Q: What does r2SCAN+rVV10 give for LaCrSe3 (Pnma)?
A: The maximum local magnetic moment is 2.89 Bohr magnetons, the volume magnetization μ_0M is 0.00 T and the energy by which FM order is favored over the best competing order is -3 meV per magnetic atom.

Q: What does rev-vdW-DF2 give for ScTe3 (P21/m)?
A: The total magnetic moment per atom is 0.00 μ_B/atom.

Q: What does DFT (r2SCAN) give for SrCaSi2N4 (I-4)?
A: The theoretical density is 3.96 g/cm3 and the cohesive energy E_c is 5.41 eV/atom.

Q: What does DFT (r2SCAN) give for the H_i defect in ZrIr2Si2 (P4/nmm)?
A: The H binding energy (one added atom) is -0.38 eV, the lattice volume expansion due to a single hydrogen interstitial is 1.7 Å3 and the change in the cell's net magnetic moment due to a single hydrogen interstitial is 0.00 Bohr magnetons.

Q: What does VASP (PBEsol) give for hexagonal 4H-SiC with Al at a doping level of 10^20.3 cm⁻³ (growth conditions: 2100 °C, anion share 1) (remark: in holes, at the solubility limit)?
A: The log10 doping limit (cm⁻³) is 20.62.

Q: What does DFT (r2SCAN) give for a (11-20)-oriented Zr3Mo2Ga4 surface (P63/mcm)?
A: The surface formation energy is 1.85 J m⁻².

Task: estimate the DFT (r2SCAN) result for Sr2Pt2In (C2/c).
Answer: ΔH_f -0.93 eV/atom

Task: estimate the DFT (r2SCAN) result for VRhSb (Pnma).
Answer: calculated minimum direct band gap 0.16 eV

Task: estimate the r2SCAN+rVV10 result for Heusler ScAg2In.
Answer: total magnetic moment per atom 0.00 μ_B/atom

Task: estimate the DFT (r2SCAN) result for Na3MoO3N (Pmn21).
Answer: theoretical density 2.98 g/cm3, E_compound − E_competing phases -39 meV/atom and cohesive energy E_c 4.49 eV/atom

Q: What does our DFT code (PBEsol) give for MoS2: monolayer MoS2 with 1 H added and 3 Mo removed, structure c05be1?
A: The total energy change from the initial state is -0.10 eV.

Q: What does r2SCAN+U give for Pb2CoNbO6 (I4mm)?
A: The theoretical density is 7.98 g/cm3 and the E_compound − E_competing phases is 64 meV/atom.

Task: estimate the r2SCAN+rVV10 result for niobium dioxide bromide (Pnma).
Answer: total magnetic moment per atom 0.00 μ_B/atom

Task: estimate the rev-vdW-DF2 result for KTlCuCl3 (Cmcm).
Answer: calculated minimum direct band gap 1.70 eV

Task: estimate the DFT (r2SCAN) result for the He_i defect in γ-pentaniobium trisilicide.
Answer: He binding energy (one added atom) -2.06 eV, lattice volume expansion due to a single helium interstitial 3.8 Å3 and change in the cell's net magnetic moment due to a single helium interstitial 0.00 Bohr magnetons

Q: What does DFT (r2SCAN) give for Fe2AsP (P21/c)?
A: The ΔH_f is -0.26 eV/atom.

Q: What does r2SCAN+rVV10 give for sodium hexafluoroplumbate(IV) (R-3)?
A: The ΔH_f is -2.53 eV/atom.

Task: estimate the VASP (PBEsol) result for GaSb with 12% AlSb, doped with 10^19 cm⁻³ Zn, grown at 700 °C with anion share 1.
Answer: log10 of the free hole concentration p in cm⁻³ 19.10, acceptor binding energy 0.0129 eV, log10 of the compensating charge concentration in cm⁻³ 14.76, log10 of the solid solubility limit in atoms/cm³ 20.80 and solute supersaturation Δμ -0.871 eV

Q: What does VASP (PBEsol with hybrid band edges) give for WSe2–MoSe2 mixed crystal with 10% MoSe2 and Nb impurities at a density of 10^20.6 cm⁻³ (growth conditions: 1100 °C, anion share 0.6) (remark: an upper limit)?
A: The log10 of the compensating charge concentration in cm⁻³ is 12.

Q: What does r2SCAN+rVV10 give for PtIrCl8 (C2/m)?
A: The theoretical density is 4.73 g/cm3, the E_compound − E_competing phases is 36 meV/atom and the cohesive energy E_c is 3.04 eV/atom.

Task: estimate the DFT (r2SCAN) result for NdRhGe3 (I4mm).
Answer: cell volume per atom 19.4 Å³/atom

Task: estimate the DFT (PBE) result for palladium deposited at 100 monolayers per second on the (100) face of palladium at 720 K and +2% strain.
Answer: terrace migration barrier 0.750 eV

Task: estimate the DFT (r2SCAN) result for LuSF (P4/nmm).
Answer: calculated E_g 1.81 eV

Q: What does DFT (r2SCAN) give for ZrV2Ga4 (I4/mmm)?
A: The maximum local magnetic moment is 1.43 Bohr magnetons, the volume magnetization μ_0M is 0.00 T, the absolute value of the spin polarization at E_F is 0.0 % and the energy by which FM order is favored over the best competing order is -106 meV per magnetic atom.

Q: What does r2SCAN, against HSE06's band edges give for the H_i defect in Ba2ScAlPo5 (Cmc21)?
A: The donor level below the CBM is 0.55 eV, the acceptor ionization energy ΔE_A from the valence band edge is 0.74 eV, the energy separation between the deepest defect level and the nearest band edge is 0.55 eV and the ΔE_form(H_i, q = +1, E_F = E_VBM) for a H2 gas reservoir is 0.95 eV.

Q: What does DD-r2SCANH with spin-orbit coupling give for RbLuW2O8 (P-3m1)?
A: The lowest direct band-to-band transition energy minus band gap in DD-r2SCANH is 0.09 eV.

Q: What does DFT (r2SCAN) give for LiZnAlF6 (P-31c)?
A: The theoretical density is 3.95 g/cm3, the E_compound − E_competing phases is 0 meV/atom and the cohesive energy E_c is 4.62 eV/atom.

Q: What does DFT (r2SCAN) give for KMgH3 (Pm-3m)?
A: The calculated E_g is 3.20 eV.

Q: What does hybrid DFT (HSE06) give for kyawthuite (bismuth antimonate) (C2/c)?
A: The calculated E_g is 4.29 eV.

Q: What does DFT (r2SCAN) give for La3Pt3In3H2 (P-62m)?
A: The cell volume per atom is 20.2 Å³/atom.

Task: estimate the DFT (r2SCAN) result for a (01-11)-oriented MgNi2GaGe surface (P3m1) (spin-unpolarized).
Answer: surface formation energy 1.31 J m⁻²

Q: What does DFT (PBE) give for RbBaNi4As4 (P4/mmm)?
A: The theoretical density is 5.93 g/cm3, the E_compound − E_competing phases is 12 meV/atom, the cohesive energy E_c is 3.87 eV/atom and the D(E_F) is 0.80 per eV per atom.